Simulation summary

At the r²SCAN+rVV10 level, a surface O atom (bonded to 2 Hf, and to Si of the adsorbate; level with the adsorbate-free surface's top heavy atom) beside intact adsorbed SiF4 on clean m-HfO2(-111) (areal coverage of 0.76 per square nanometer) (remark: at best metastable, as a reacted form is lower) shows a shortest O–Hf bond length of 2.10 angstrom, a longest O–Hf bond of 2.24 angstrom and an O(surface)-Si(adsorbate) bond distance of 1.64 angstrom.